{"compound": "Ti3C2Si MAX phase", "system": "Nb replacing Si, 1 out of 8", "method": "r2SCAN+D3(BJ)", "substitution energy E_sub [eV]": 2.09}
{"compound": "Au5Sn", "space_group": "R32, rhombohedral", "system": "Pd replacing Sn, 1 out of 4", "method": "LDA", "remark": "doubtful: it includes the strain energy of another functional's geometry", "substitution energy E_sub [eV]": 0.40}
{"compound": "In2Ga2P3Sb", "space_group": "Pm, monoclinic", "system": "Se replacing Sb, 1 out of 4", "method": "PBEsol", "remark": "doubtful", "substitution energy E_sub [eV]": -1.28}
{"compound": "AuGaSe2", "space_group": "P42/m, tetragonal", "system": "P replacing Se, 1 out of 16", "method": "PBEsol", "remark": "doubtful: it relaxed to a cell whose proportions differ from the given one's by over 8%", "substitution energy E_sub [eV]": 1.69}
{"compound": "L12 TiPd3", "system": "Ga replacing Ti, 1 out of 8", "method": "MACE-MPA-0 (machine-learned potential)", "substitution energy E_sub [eV]": 0.20}
{"compound": "EuFe4P12", "space_group": "Im-3, cubic", "system": "Co replacing Fe, 1 out of 8", "method": "OFR2", "remark": "doubtful: it includes the strain energy of another functional's geometry", "substitution energy E_sub [eV]": -0.64}
{"compound": "Ti2In5", "space_group": "P4/mbm, tetragonal", "system": "Hf replacing Ti, 1 out of 8", "method": "r²SCAN", "substitution energy E_sub [eV]": 0.01}
{"compound": "Au5Ga2Ge2", "space_group": "C2/m, monoclinic", "system": "Zn replacing Ga, 1 out of 6", "method": "r²SCAN", "substitution energy E_sub [eV]": -0.09}